GGA-PBEsol run on Au2Pd (R-3m, No. 166), (11-20) face, t_film = 7.1 Å (remark: doubtful) finished: DOS near EF (about ±0.2 eV) = 0.576 states/eV per atom